DFT results

According to r²SCAN, tetragonal SbTeTh (I4/mmm, No. 139) has a heat of formation of -1.19 eV atom⁻¹.

According to r²SCAN, CsYP2O7 (P21/c) has a heat of formation of -2.92 eV atom⁻¹.

According to r²SCAN, Ba5Ca3Nb9O27 (Cmm2) has a heat of formation of -3.08 eV atom⁻¹.

According to PBE, orthorhombic GaPbSr2 (Amm2, No. 38) has a heat of formation of -0.50 eV atom⁻¹.

According to r2SCAN+D4, hexagonal ZrI3 (zirconium(III) iodide) (P63/mcm, No. 193) has a heat of formation of -1.12 eV atom⁻¹. When it is measured, the formation enthalpy is -431 kJ/mol (hexagonal).

According to r²SCAN, cubic LiPdSbY (F-43m, No. 216) has a heat of formation of -0.76 eV atom⁻¹.

According to r2SCAN+D4, TaTe3 (P21/m) has a heat of formation of -0.29 eV atom⁻¹.

According to r²SCAN, cubic Ir3Sn7 (Im-3m, No. 229) has a heat of formation of -0.25 eV atom⁻¹.